First-principles data

crystal  space group  method  result
Pd12Mg3Sb  No. 123  r2SCAN  average volume of magnesium atoms by Bader partitioning 5.4 Å³; average volume of palladium atoms by Bader partitioning 17.9 Å³; average volume of antimony atoms by Bader partitioning 16.6 Å³
C5HBrClN3S  No. 14  r2SCAN+rVV10  average net Bader charge per C atom 0.49 e; average net Bader charge per H atom 0.13 e; average net Bader charge per N atom -1.31 e; average net Bader charge per S atom 1.54 e; average net Bader charge per Br atom -0.01 e; average net Bader charge per Cl atom -0.20 e